cubic indium sesquioxide, Mg-for-In substitution (Mg_In), charge 0, spin 1/2, on the In site with 6 O at a mean 2.19 Å, about C2 symmetry, nucleus: In with 6 O at 2.17 to 2.23 Å, 2.23 Å from the atom with the most spin, mean of 2 alike | HSE06 (remark: a lower, rearranged state exists) | C_Q(¹¹⁵In) 151 MHz | asymmetry parameter η 0.31 | net spin within the atom's Voronoi cell -0.004 electrons | PAW-sphere s spin population of the atom -0.003 electrons | p-orbital spin population in the atom's PAW sphere -0.003 electrons